Calculated properties

[DFT-PBEsol] ordered AlAs0.875Sb0.125 (Pm, #6), uniaxially strained by +2.4% along [010]: hole effective mass m_h* harmonically averaged over directions = 0.298 m0, strain energy = 4.112 meV/atom, longitudinal stress in uniaxial tension (+) or compression (−) = 2.302 GPa
[DFT-PBEsol] ZrSi2O6 (C222, #21) (remark: doubtful): hole effective mass m_h* harmonically averaged over directions = 1.923 m0
[DFT-PBEsol] MgNiO2 (R-3m, #166), +2.4% biaxial strain parallel to (0001) (remark: doubtful): hole effective mass m_h* harmonically averaged over directions = 3.784 m0
[PBEsol+U] LuNbO4 (P21) (remark: doubtful): hole effective mass m_h* harmonically averaged over directions = 1.968 m0
[PBE+SOC] RbKH2 (P4/mmm): hole effective mass m_h* harmonically averaged over directions = 0.954 m0
[DFT-PBEsol] tetragonal WO3 (P4/ncc) (remark: doubtful): hole effective mass m_h* harmonically averaged over directions = 1.754 m0
[DFT-PBEsol] ScPtSb (F-43m, #216), same cell size and shape as ScNiSb: hole effective mass m_h* harmonically averaged over directions = 0.306 m0, arithmetic mean of the Voigt and Reuss shear moduli = 75.26 GPa, isotropic Young's modulus in the Voigt–Reuss–Hill (VRH) scheme = 203.3 GPa, single-crystal elastic constant C11 = 309.7 GPa, single-crystal elastic constant C12 = 184.7 GPa
[vdW-DF-cx] Zr3Ge3N8 (R-3m, #166): hole effective mass m_h* harmonically averaged over directions = 0.668 m0
[DFT-r2SCAN] SnSi3C4 (P-43m), +0.8% uniaxial strain along [111]: hole effective mass m_h* harmonically averaged over directions = 0.587 m0, strain energy = 1.044 meV/atom, longitudinal stress in uniaxial tension (+) or compression (−) = 3.593 GPa
[DFT-r2SCAN] Sc2InAlN4 (R3m, #160), R3m site ordering, fraction of unlike pairs = 30%: hole effective mass m_h* harmonically averaged over directions = 0.656 m0
[GLLB-SC] GeSiN2O (P21, #4), -3% biaxial strain parallel to (100): hole effective mass m_h* harmonically averaged over directions = 1.996 m0
[DFT-PBEsol] lonsdaleite (C) (P63/mmc, #194), -1% biaxial strain parallel to (0001): hole effective mass m_h* harmonically averaged over directions = 0.448 m0, strain energy = 4.560 meV/atom, average of the two in-plane principal stresses (tension taken as positive) = -14.12 GPa [lab value: unstrained C (diamond, Fd-3m): hole mass 0.75 m_e (Hall effective mass)]
[DFT-r2SCAN] ordered Ge0.125Si0.875C (P3m1, #156): hole effective mass m_h* harmonically averaged over directions = 0.598 m0
[r2SCAN+rVV10] HfSeS (P-3m1, #164), (0001) plane strained biaxially by +3%, remaining dimensions unchanged: hole effective mass m_h* harmonically averaged over directions = 0.308 m0, strain energy = 20.83 meV/atom, average of the two in-plane principal stresses (tension taken as positive) = 4.403 GPa
[WC] PbGeCl4 (R-3m, #166) (remark: doubtful): hole effective mass m_h* harmonically averaged over directions = 1.189 m0
[DFT-PBEsol] PbSi7C8 (Pm, #6): hole effective mass m_h* harmonically averaged over directions = 0.611 m0, arithmetic mean of the Voigt and Reuss shear moduli = 155.3 GPa, isotropic Young's modulus in the Voigt–Reuss–Hill (VRH) scheme = 370.8 GPa, Poisson's ratio from the Hill-averaged bulk and shear moduli = 0.193, speed of sound (longitudinal, polycrystalline) = 9.374 km s⁻¹
[DFT-PBEsol] Cu4In3GaO8 (P2/m, #10), at 6 gigapascals (remark: doubtful): hole effective mass m_h* harmonically averaged over directions = 2.699 m0
[DFT-r2SCAN] Sb2O5 (P21/c), -0.8% biaxial strain in the (100) plane (remark: doubtful): hole effective mass m_h* harmonically averaged over directions = 1.261 m0
[GLLB-SC] ordered MgCl1.5Br0.5 (P3m1, #156): hole effective mass m_h* harmonically averaged over directions = 0.959 m0
[DFT (LDA)] MgCd3Zn3Se7 (R3m): hole effective mass m_h* harmonically averaged over directions = 0.238 m0
[DFT-PBEsol] GeSi2 (I-4m2, #119), uniaxially strained by -1% along [001]: hole effective mass m_h* harmonically averaged over directions = 0.198 m0, strain energy = 0.724 meV/atom, longitudinal stress in uniaxial tension (+) or compression (−) = -1.084 GPa
[DFT (LDA)] SrPbHfTiO6 (Pmmm, #47), -3% biaxial strain parallel to (001): hole effective mass m_h* harmonically averaged over directions = 0.492 m0
[PBE+D3(BJ)] K2GeBr6 (P4/mnc, #128) (remark: doubtful): hole effective mass m_h* harmonically averaged over directions = 1.193 m0
[PBE+D3(BJ)] AlB3N3P (Pmm2, #25): hole effective mass m_h* harmonically averaged over directions = 0.792 m0
[DFT-PBEsol] CaTi2GeO6 (Fm-3m, #225) (remark: doubtful): hole effective mass m_h* harmonically averaged over directions = 1.250 m0
[r2SCAN+D3(BJ)] Ge2O3H2 (R-3, #148): hole effective mass m_h* harmonically averaged over directions = 2.473 m0
[DFT-PBE] chalcopyrite-type LiPN2, -0.5% biaxial strain parallel to (001): hole effective mass m_h* harmonically averaged over directions = 1.301 m0, strain energy = 0.253 meV/atom, average of the two in-plane principal stresses (tension taken as positive) = -0.797 GPa
[DFT-PBEsol] MnS (Cmc21, #36) (remark: doubtful): hole effective mass m_h* harmonically averaged over directions = 1.195 m0
[GFN1-xTB (tight binding)] Ti3GeO8 (P3m1, #156), +1% biaxial strain parallel to (11-20): hole effective mass m_h* harmonically averaged over directions = 2.332 m0, strain energy = 0.664 meV/atom, average of the two in-plane principal stresses (tension taken as positive) = 1.454 GPa
[DFT-PBEsol] RbMg4LaAs4 (P2/m, #10): hole effective mass m_h* harmonically averaged over directions = 0.279 m0
[LAK] SnO (Pmn21, #31), (010) plane strained biaxially by -3%, remaining dimensions unchanged: hole effective mass m_h* harmonically averaged over directions = 0.972 m0
[DFT-PBE] In2Ga3P4As (Imm2), +1.6% biaxial strain in the (010) plane: hole effective mass m_h* harmonically averaged over directions = 0.093 m0, strain energy = 5.043 meV/atom, average of the two in-plane principal stresses (tension taken as positive) = 2.178 GPa